* AlH2(N(CH3)3) adsorbed on Al/Co-terminated CoAl(110): r²SCAN+rVV10//rev-vdW-DF2 (remark: the same calculation in rev-vdW-DF2 missed its lab check; the slab's lower magnetic state isn't used) formation energy (against Al(s), CH4(g), NH3(g) and H2(g)) -0.42 eV
* bare W(110) slab, C atom (in CH3O2S; bonded to 3 H and S) of reacted MeSO3H (split into CH3O2S (on W) and OH (on W)), areal coverage of 0.88 per square nanometer: RPBE ΔSCF on r²SCAN+rVV10 geometries (remark: its lab check passed, but had no case like this; other products may be lower) core-level C 1s binding energy (from the Fermi level, calibrated to one measured line) 285.18 eV